Cr on Al's site in InAl3As4 [P-43m] (an ordered alloy) was studied in HSE06, where its Cr–As nearest-neighbour bond length for charge -2 equals 2.53 Å and its Δr(Cr) from the lattice site, q = -2 equals 0.01 Å.